First-principles data

zinc-blende Si₀.₅Ge₀.₅, (Fᵢ + B_Si) complex, an ordered alloy, charge -1, spin 1/2, about C3v symmetry, nucleus: Ge with 1 F at 2.20 Å and 3 Si at 2.36 Å, with the most spin by DFT-HSE06 (remark: this charge is never the stable one; probably depends on the cell's size; the isotropic part lacks core polarization) → principal ⁷³Ge hyperfine value (smallest in size) -40.1 MHz, principal ⁷³Ge hyperfine value (middle in size) -40.1 MHz, principal ⁷³Ge hyperfine value (largest in size) -87.3 MHz
rutile GeO2 (space group P42/mnm), Zn on Ge's site, charge -1, spin 1/2, about D2h symmetry, nucleus: Ge with 6 O at 1.87 to 1.92 Å, 3.42 Å from the atom with the most spin, mean of 4 alike by DFT-HSE06 (remark: the isotropic part lacks core polarization) → principal ⁷³Ge hyperfine value (smallest in size) 4.35 MHz, principal ⁷³Ge hyperfine value (middle in size) 4.85 MHz, principal ⁷³Ge hyperfine value (largest in size) 4.90 MHz